Simulation summary

Li2MgZn [Fm-3m] was studied in PET-OMAD-S (machine-learned potential), where its K_0 equals 32 GPa.
Within DFT-r2SCAN, Ti2GaN [P63/mmc] is found to have a cell volume per atom of 12.9 Å³ per atom.
Sb3GaS4Te2 [Cm] was studied in SOGGA, where its D(E) averaged from about 0.2 eV below to about 0.2 eV above E_F equals 0.244 states/eV per atom.
Within DFT-HSE06, hexagonal Sc3GaO (scandium gallium oxide) [No. 194] is found to have a ΔE_f of -1.53 eV per atom.